DFT results

- HfO2, Hf PKA, monoclinic baddeleyite structure, axes a < b < c, β = 99°, bonded to 7 O, 192-atom cell at 0 K, kicked about 3° off [100], 33° from pointing at a bonded neighbour, on a line that passes 1.1 Å from the O atom 1.7 Å ahead: r2SCAN molecular dynamics (remark: this method missed its lab check in oxides; may be off, as a trajectory didn't conserve energy well; the damage lies in a narrow window, as a stronger kick left none; from the kinematics of one head-on collision with a free atom) lowest Xe ion impact energy that can deliver the threshold recoil for any residual damage 14.0 eV, threshold electron energy for any lasting knock-on damage 672 keV